{"compound": "Mo4Bi2BaO16", "space_group": "C2/c, monoclinic", "method": "r²SCAN shifted to the HSE06 gap", "static refractive index n(0)": 2.21, "high-frequency dielectric constant": 4.88, "real part of the complex refractive index at 589 nm": 2.29, "optical anisotropy Δn in the long-wavelength limit": 0.035, "birefringence (λ = 589 nm)": 0.046, "Abbe value": 21}
{"compound": "BiPdSb", "space_group": "P4/nmm, tetragonal", "method": "HSE06", "calculated energy gap [eV]": 0.00}
{"compound": "C6H4O2N2", "space_group": "P-1, triclinic", "method": "r²SCAN+rVV10", "stiffness matrix element C44 [GPa]": 9.2, "stiffness matrix element C55 [GPa]": 11.2, "stiffness matrix element C66 [GPa]": 5.1, "stiffness matrix element C14 [GPa]": 2.5, "stiffness matrix element C15 [GPa]": -4.7, "stiffness matrix element C16 [GPa]": -0.8}
{"compound": "Bi2Sn2Ba3", "space_group": "C2/m, monoclinic", "method": "r²SCAN+rVV10", "Ba 5d PDOS at EF (states/eV/Ba atom)": 0.24, "Sn 5s PDOS at EF (states/eV/Sn atom)": 0.053, "Sn 5p PDOS at EF (states/eV/Sn atom)": 0.33, "Bi 6s PDOS at EF (states/eV/Bi atom)": 0.019, "Bi 6p PDOS at EF (states/eV/Bi atom)": 0.16}
{"compound": "Sc2RhAl", "space_group": "Fm-3m", "method": "r2SCAN", "mean net atomic charge of Sc from Bader analysis [e]": 1.49, "mean net atomic charge of Rh from Bader analysis [e]": -2.14, "mean net atomic charge of Al from Bader analysis [e]": -0.85}
{"compound": "KNbWO6", "space_group": "Ima2", "method": "r2SCAN", "effective electron mass in the c direction [m0]": 3.2, "electron effective mass along the b axis [m0]": 4.7, "me*[100] [m0]": 9.2}
{"compound": "In2Ag2Cu", "space_group": "C2/c, monoclinic", "method": "r2SCAN", "resistivity × MFP, worst axis [×10⁻¹⁶ Ω m²]": 20.0}
{"compound": "La6SbP2S3", "space_group": "C2/m, monoclinic", "method": "r²SCAN+rVV10", "EFG Vzz (Sb) [×10²¹ V/m²]": -1.39, "asymmetry parameter of the electric field gradient at Sb": 0.99, "unsigned quadrupole coupling constant (QCC) of Sb [MHz]": 18.2, "highest nuclear quadrupole resonance frequency of antimony [MHz]": 4.83, "EFG Vzz (P) [×10²¹ V/m²]": 0.53, "asymmetry parameter of the electric field gradient at P": 0.03}